Computed values

formula  space group  system  theory  remark  result
β-Si3N4(0001) with 6.0 NH2 and 6.0 NH per nm²  -  reaction N-H* + SiHMe(OEt)2 → N-SiHMe(OEt)* + EtOH (first ligand exchange), 1.50 nm² cell  transition-state theory on HSE06-D3(BJ)//r2SCAN+rVV10 with a CCSD(T) cluster correction  r2SCAN+rVV10 missed its lab check on barriers; a higher saddle may lie on the way  log10 of the rate constant (s⁻¹) for reaction from the adsorbed state at 100 °C -6.3; log10 of the rate constant (s⁻¹) for reaction from the adsorbed state at 200 °C -2.5; log10 of the rate constant (s⁻¹) for reaction from the adsorbed state at 300 °C 0.0; log10 of the rate constant (s⁻¹) for reaction from the adsorbed state at 400 °C 1.7
aqueous-phase hydrolysis of the Si-O linkage by water in the Si(OH)2F-OSiH3 cluster representing SiO2  -  neat H₂O, associative path, 4 added explicit H₂O  LC-ωPBE-D3(BJ)/SMD//B3LYP-D4  this method missed its lab check  G_rel of the reactant complex (RC) at 25 °C, with the infinitely separated reactants set to zero 10.1 kJ mol⁻¹; Gibbs free energy of the first transition state (Si-O bond formation) relative to the separated reactants at 25 °C 44.6 kJ mol⁻¹; Gibbs energy change from the separated reactants to the first intermediate (adduct) at 25 °C 31.3 kJ mol⁻¹; Gibbs free energy change from the separated reactants to the second intermediate, an adduct, at 25 °C 48.5 kJ mol⁻¹; G(TS3, H transfer) − G(isolated reactants) at 25 °C 56.1 kJ mol⁻¹; Gibbs free energy change for forming the third intermediate (adduct) from the isolated reactants at 25 °C 50.8 kJ mol⁻¹
wurtzite AlN  P63mc  Mo on Al's site, charge -1, 4 unpaired electrons  r²SCAN  rough, as an atom is too loosely held to be harmonic  radial force constant of the shortest Mo–N pair 10.5 eV/Å²; radial Mo–N force constant kr (2nd closest neighbouring N atom) 10.4 eV/Å²; spring constant for stretching between molybdenum and the 3rd to 4th closest nitrogen atoms 6.0 eV/Å²
(Sc,W)-codoped ZrO2 in the non-polar Pbcn phase, with Sc on 12.5% and W on 6.25% of cation sites  -  unstressed, disorder represented by a single Zr26Sc4W2O64 quasirandom cell  r2SCAN+rVV10  not checked against measurements  relative energy (polar Pca2_1 phase = 0) 64.1 meV per formula unit
amorphous indium gallium oxide with an atomic In:Ga ratio of 1:5  -  O atom (neighbours Ga at 1.83 Å (which has 4 O), Ga at 1.89 Å (4 O), Ga at 2.14 Å (5 O); 1.45 Å from the defect) at an O vacancy (charge +2; the missing O was bonded to 1 In and 2 Ga; nearest metals Ga at 1.7 Å, Ga at 2.3 Å, In at 2.5 Å, Ga at 3.0 Å and Ga at 3.2 Å)  r2SCAN with a full core hole  such values missed their lab check; a learned potential made the glass  E_onset(with defect) − E_onset(without defect) for the same atom's O K-edge absorption -0.50 eV; E_centroid(with defect) − E_centroid(without defect) for the same atom's O K-edge absorption -0.38 eV
(111)-oriented polar orthorhombic Hf0.5Zr0.5O2 (space group Pca2_1) between short-circuited (0001)-oriented ruthenium electrodes  -  6 cation planes thick, ordered alloy, hcp Ru strained to fit the film, abrupt single-domain model, polarization counted from cubic fluorite, with Ta in place of the metal of the electrode's first plane at its top interface  LDA on r2SCAN+rVV10 geometries  not checked against measurements; an electrode reconstructed  ferroelectric modulation of the two-interface mean electron barrier (P↑ minus P↓) -0.14 eV; energy per unit area for upward polarization relative to downward 0.08 J/m²
HfO4Zr  Pc  Al_Hf-W_Hf complex, polar orthorhombic phase, Hf and Zr in alternate (001) planes, charge -1, spin 1, about C1 symmetry, nucleus: W with 7 O at 1.98 to 2.31 Å, part of the defect and with the most spin  DD-PBE0 on HSE06 geometries  -  N↑ − N↓ in the atom's Voronoi cell 1.496 electrons
monoclinic O2Zr  -  Hf_Zr-Ti_Zr complex, q = -2, S = 1, approximate C1 symmetry  HSE06  -  total spin-up minus spin-down population of the Hf atoms 0.01 electrons; total spin-up minus spin-down population of the O atoms 0.26 electrons; total spin-up minus spin-down population of the Ti atoms 1.59 electrons; total spin-up minus spin-down population of the Zr atoms 0.14 electrons
amorphous In-Ga oxide (In:Ga = 2:1)  -  O atom (bonded to 4 In; 3.72 Å from the defect) at interstitial H (charge -1; as a hydroxyl; nearest metals Ga at 2.4 Å, In at 2.6 Å, Ga at 2.8 Å, In at 3.0 Å and In at 3.1 Å)  r²SCAN  such values missed their lab check; a learned potential made the glass; metals trap two of the electrons, and in HSE06 such forms are almost never as stable as charge +1  ¹⁷O QCC (C_Q) -2.20 MHz; η (EFG) 0.50
the gas-phase dissociative electron attachment e⁻ + SeCl(OtBu) → SeCl⁻ + OtBu  -  -  CCSD(T)//ωB97X-D3(BJ)  not checked against measurements  Eth (thermochemical, 0 K) 0.06 eV
gas-phase ligand exchange between Hf(CH3O)4 and Zn(C2H5)2 to form Hf(C2H5)(CH3O)3 and Zn(C2H5)(CH3O)  -  -  PBE0-D3(BJ)//ωB97X-D3(BJ)  not checked against measurements  molar reaction enthalpy ΔrH at T = 298 K 105.0 kJ mol⁻¹
a 3-atom Ru cluster on hydroxylated monoclinic HfO2(-111), with 2.3 terminal OH and 2.3 bridging OH per nm²  -  lowest form found, unreacted with the surface  r2SCAN+rVV10  this method missed its lab check; rests on an intact structure that is metastable against reacting with the surface  energy per atom relative to the bulk metal 3.16 eV; Eb = (E_slab + n E_atom − E_cluster/slab)/n 3.51 eV
cubic C  Fd-3m  O_C, M_tot = 1 μ_B at q = +1, M_tot = 0 μ_B at q = 0  r²SCAN  the spin is unsure; may be a broken-symmetry spin state; other motions may carry the capture; the carrier moves to other atoms on the way, and a lower barrier may exist; such barriers missed their lab check, and real ones can be far lower  ΔEb for e⁻ capture (Marcus), initial charge state +1 1.67 eV
rock-salt MgO with 1 Zn for Mg in 16 formula units  -  stress-free, space group Im-3m  r2SCAN+rVV10  not checked against measurements  O contribution to the valence band maximum 0.82; Zn contribution to the valence band maximum 0.16; fractional contribution of oxygen to the conduction band edge 0.48; fractional contribution of magnesium to the conduction band edge 0.35; fractional contribution of zinc to the conduction band edge 0.16
tetragonal Ta  P4_2/mnm  Mn_i migration  PBEsol on r2SCAN geometries  the same calculation in r2SCAN missed its lab check  highest transition-state energy, with the substitutional dopant as the zero of energy 3.01 eV
Hf(NMe2)4 adsorbed on Ge(100)-(2×1), with one SH and one H on each dimer, and every SH on the same side of the row  -  molecular adsorbate, areal density 0.78 nm⁻²  HSE06-D3//r2SCAN+rVV10  not checked against measurements; at best metastable, as a reacted form is lower in r2SCAN+rVV10  adsorption energy E_ads (negative = exothermic) -0.88 eV
Si on an Al site at the Al-terminated θ-CuAl2(001)/N-terminated WC-type TaN(0001) coincidence interface  -  ground-state solute site, one solute per 1.08 nm² of interface, lattice-matched at 3:15 surface cells with a 15° twist, TaN strained by 0.1% and -3.7%  r²SCAN  an idealized interface, with no sites tried inside the TaN  shortest Si–Cu interatomic distance involving the solute 2.37 Å; shortest Si–Al interatomic distance involving the solute 2.40 Å; QTAIM charge of the Si solute -0.97 e; volume of the Voronoi polyhedron around the Si solute 13.4 Å³
out-diffusion of N toward the Si/Ti-terminated C54 TiSi2(131) surface  -  a < b < c setting, N coverage 1.4 nm⁻², outward, lowest-energy site ≤ 2.15 Å deep → lowest-energy surface site  BEEF-vdW + harmonic transition-state theory on rescaled rev-vdW-DF2 geometries and vibrations  not checked against measurements; almost no barrier, so only a formal rate  decimal logarithm of the rate constant k in reciprocal seconds at 200 °C 13.0; decimal logarithm of the rate constant k in reciprocal seconds at 300 °C 13.1; decimal logarithm of the rate constant k in reciprocal seconds at 400 °C 13.1
monoclinic GaInO4Zn  P2/m  Li_Zn-N_O complex, cation-ordered structure, O site coordinated by 2 Ga + 2 Zn, average distance 2.03 Å, total magnetic moment 0 μB for q = 0 and 1 μB for q = -1, metastable configuration for q = 0  r2SCAN + one-dimensional multiphonon theory with HSE06 coupling  one charge is never the lowest (negative U); a lower electronic state was found; one charge would lose its carrier to a band; other routes probably dominate; such values missed their lab check badly, and real capture can be far faster  direct MPE hole capture cross section at 300 K (initial charge -1) 1.4e-19 cm²
Si  -  As_Si-Te_Si complex, M_tot = 1 μ_B at q = +2, M_tot = 0 μ_B at q = +1  HSE06  it has rearranged away from the named sites; the pair isn't bound at some charges  mass-weighted lattice relaxation ΔQ between the +2 and +1 charge states 6.17 amu^½ Å; maximum atomic displacement between charge states +2 and +1 0.65 Å
amorphous In-Zn oxide (In:Zn = 1:5)  -  O atom (neighbours Zn at 2.07 Å (which has 3 O), Zn at 2.11 Å (5 O), Zn at 2.11 Å (4 O), Zn at 2.14 Å (4 O), In at 2.24 Å (6 O); 2.58 Å from the defect) at an O vacancy (charge 0; the missing O was bonded to 4 Zn; nearest metals Zn at 1.7 Å, Zn at 1.7 Å, Zn at 1.8 Å, Zn at 2.4 Å and Zn at 3.2 Å), 1 eV broadening, energy scale calibrated to ZnO's measured peak  r2SCAN with a full core hole  such values missed their lab check; a learned potential made the glass  rising-edge energy at 0.25 Mb in the O K-edge absorption spectrum 531.94 eV; normalized first moment of the O K-edge XAS spectrum over 528–548 eV 538.23 eV; E_peak (O K-edge XAS, peak 1 of 2) 533.9 eV; O K-edge XAS peak position (peak 2 of 2) 536.9 eV
CH3N(CH2)CH3 on the Al/Cu-terminated η2-CuAl(001) surface, with a the longest and b the shortest cell axis  -  -  r2SCAN+rVV10//rev-vdW-DF2  the same calculation in rev-vdW-DF2 missed its lab check  ΔE_form with CH4, NH3 and H2 gases as the energy reference 1.82 eV
FE ZrO2(001) (Pca2_1) between Si-terminated WSi2(001) plates with no voltage across them  -  8 cation planes thick, tetragonal WSi2 strained to fit the film, abrupt single-domain model, polarization counted from cubic fluorite, polarized from bottom to top, with one O moved from the film's outermost layer into the electrode at the bottom interface, one per 53 Å², neutral cell, planes counted from the interface that the polarization points away from  r2SCAN+rVV10  not checked against measurements  band shift ΔE in cation layer 7 (defective minus pristine, Fermi levels aligned) -0.03 eV; band shift ΔE in cation layer 8 (defective minus pristine, Fermi levels aligned) -0.01 eV
reaction AlCl3* → AlCl2* + Cl* on Al/Sc-terminated Al3Sc(111) precovered with 2.5 (MeCp) per nm²  -  2.03 nm² surface supercell  rev-vdW-DF2  this method missed its lab check on clean surfaces' barriers; the saddle has no imaginary mode on a rigid slab; the surface itself rearranges; the layer rearranges into a higher form than its reference, and a lower one may exist; may include a further rebuilding of the surface; the clean surface's cell may differ in width  transition-state energy relative to that on the clean surface, both referenced to the gas phase 0.37 eV